IrMgO4 (space group P2/c, No. 13), double counting: following, bands: r2scan, kelvin: 600; r2SCAN+DMFT at 600 K; resistivity's change with a tenth of the assumed scattering rate 55 %
CoMn8 (space group I4/mmm, No. 139); r2SCAN+DMFT at 600 K with a fixed double counting; resistivity's change with a tenth of the assumed scattering rate 3 %; paramagnet's power factor at 600 K by DMFT 0.4 μW/(cm K²); paramagnet's electronic thermal conductivity at 600 K by DMFT 11.4 W/(m K)
D023 MnPd3 (space group I4/mmm); r2SCAN+DMFT at 600 K with a fixed double counting; resistivity's change with a tenth of the assumed scattering rate 50 %
Fe4Co8Ga3Ge (space group Pm-3m), double counting: fixed, bands: r2scan, kelvin: 600; r2SCAN+DMFT at 600 K with a fixed double counting; resistivity's change with a tenth of the assumed scattering rate 8 %; paramagnet's power factor at 600 K by DMFT 3.3 μW/(cm K²); paramagnet's electronic thermal conductivity at 600 K by DMFT 9.1 W/(m K)
Pt5Mn (space group Cmmm, No. 65); r2SCAN+DMFT at 600 K with a fixed double counting; resistivity's change with a tenth of the assumed scattering rate 69 %
Fe3Al (triiron aluminide) (space group Fm-3m, No. 225); r2SCAN+DMFT at 600 K with a fixed double counting; resistivity's change with a tenth of the assumed scattering rate 8 %; paramagnet's power factor at 600 K by DMFT 3.8 μW/(cm K²); paramagnet's electronic thermal conductivity at 600 K by DMFT 6.9 W/(m K)
Fe3MgHo2 (space group R-3m, No. 166); r2SCAN+DMFT at 600 K with a fixed double counting; resistivity's change with a tenth of the assumed scattering rate 21 %; paramagnet's electronic thermal conductivity at 600 K by DMFT 13.5 W/(m K)
LaY3Mn4Si4 (space group P4mm); r2SCAN+DMFT at 600 K with a fixed double counting; resistivity's change with a tenth of the assumed scattering rate 6 %; paramagnet's power factor at 600 K by DMFT 0.6 μW/(cm K²); paramagnet's electronic thermal conductivity at 600 K by DMFT 6.9 W/(m K)
Al2Fe8Si (space group R-3m, No. 166), double counting: fixed, bands: r2scan, kelvin: 600; r2SCAN+DMFT at 600 K with a fixed double counting; resistivity's change with a tenth of the assumed scattering rate 1 %; paramagnet's power factor at 600 K by DMFT 1.2 μW/(cm K²); paramagnet's electronic thermal conductivity at 600 K by DMFT 8.1 W/(m K)
Mn13Fe3 (space group Amm2); r2SCAN+DMFT at 600 K with a fixed double counting; resistivity's change with a tenth of the assumed scattering rate 4 %; paramagnet's power factor at 600 K by DMFT 0.1 μW/(cm K²); electrons' thermal conductivity at 600 K by DMFT 13.3 W/(m K)
FeMn3 (space group Pmmm, No. 47); r2SCAN+DMFT at 600 K with a fixed double counting; resistivity's change with a tenth of the assumed scattering rate 5 %; paramagnet's power factor at 600 K by DMFT 0.0 μW/(cm K²); paramagnet's electronic thermal conductivity at 600 K by DMFT 14.0 W/(m K)
Sn6Mn6Lu (space group P6/mmm, No. 191); r2SCAN+DMFT at 600 K with a fixed double counting; resistivity's change with a tenth of the assumed scattering rate 1 %; paramagnet's power factor at 600 K by DMFT 0.0 μW/(cm K²); paramagnet's electronic thermal conductivity at 600 K by DMFT 6.6 W/(m K)
C14 Fe2Ta; r2SCAN+DMFT at 600 K with a fixed double counting; resistivity's change with a tenth of the assumed scattering rate 46 %
Mn3FeSi4 (space group R3); r2SCAN+DMFT at 600 K with a fixed double counting; resistivity's change with a tenth of the assumed scattering rate 40 %; electrons' thermal conductivity at 600 K by DMFT 7.16 W/(m K)
CoFeP (space group Pnma, No. 62); r2SCAN+DMFT at 600 K with a fixed double counting; resistivity's change with a tenth of the assumed scattering rate 6 %; paramagnet's power factor at 600 K by DMFT 0.1 μW/(cm K²); paramagnet's electronic thermal conductivity at 600 K by DMFT 6.8 W/(m K)
Ruddlesden-Popper Mn2NdSr2O7; PBEsol+DMFT at 600 K; resistivity's change with a tenth of the assumed scattering rate 7 %; paramagnet's electronic thermal conductivity at 600 K by DMFT 1.6 W/(m K); paramagnet's power factor at 600 K by DMFT 0.2 μW/(cm K²)